Calculated properties

With PET-MAD-S 1.6 (machine-learned potential), we obtain for hexagonal titanium diboride (-4.5% (0001) biaxial strain) a total energy per atom referenced to zero strain of 66.97 meV/atom and an avg. in-plane stress (+ = tension) of -28.60 GPa.

With PET-OMat-S (machine-learned potential), we obtain for zinc-blende CdTe [F-43m] (-1.5% uniaxial strain along [001]) a total energy per atom referenced to zero strain of 0.475 meV/atom and a uniaxial normal stress (compression negative) of -0.293 GPa.

Calculations on cubic cerium dioxide (-2% (001) biaxial strain) with r²SCAN yield a total energy per atom referenced to zero strain of 15.02 meV/atom and an avg. in-plane stress (+ = tension) of -8.585 GPa.

With PBE+D3(BJ), we obtain for zinc-blende ZnTe (+1.6% (001) biaxial strain) a total energy per atom referenced to zero strain of 2.738 meV/atom and an avg. in-plane stress (+ = tension) of 0.941 GPa.

With PET-MAD-S 1.6+D3(BJ) (machine-learned potential), we obtain for tetragonal B2NP [P-4m2, No. 115] (-1.5% (001) biaxial strain) a total energy per atom referenced to zero strain of 5.674 meV/atom and an avg. in-plane stress (+ = tension) of -7.109 GPa.

With r²SCAN, we obtain for rhombohedral germanium monotelluride (+2.4% (0001) biaxial strain, out-of-plane dimension fixed) a total energy per atom referenced to zero strain of 10.15 meV/atom and an avg. in-plane stress (+ = tension) of 2.409 GPa.

With PBEsol, we obtain for rhombohedral MgZnSe2 [R-3m, No. 166] (+2% (0001) biaxial strain) a total energy per atom referenced to zero strain of 6.461 meV/atom and an avg. in-plane stress (+ = tension) of 2.789 GPa.

Calculations on tetragonal B2AsSb [P-4m2, No. 115] (+3.6% (001) biaxial strain) with PBE+D4 yield a total energy per atom referenced to zero strain of 29.05 meV/atom and an avg. in-plane stress (+ = tension) of 7.830 GPa.

With PBEsol, we obtain for anti-La2O3-type Mg3Sb2 (-1.5% [11-20] uniaxial strain, lateral dimensions fixed) a total energy per atom referenced to zero strain of 1.453 meV/atom and a uniaxial normal stress (compression negative) of -1.202 GPa.

Calculations on beta-beryllia (under +1.5% shear between [100] and [001]) with r²SCAN yield a total energy per atom referenced to zero strain of 0.695 meV/atom and a shear stress σs of 2.079 GPa.

Calculations on beta-cristobalite silicon dioxide [I-42d, No. 122] (-3% (110) biaxial strain) with optB88-vdW yield a total energy per atom referenced to zero strain of 7.357 meV/atom and an avg. in-plane stress (+ = tension) of -2.793 GPa.

Calculations on trigonal ScGaN2 [P3m1, No. 156] (+1% (0001) biaxial strain) with MACE-MPA-0 (machine-learned potential) yield a total energy per atom referenced to zero strain of 1.402 meV/atom and an avg. in-plane stress (+ = tension) of 1.683 GPa.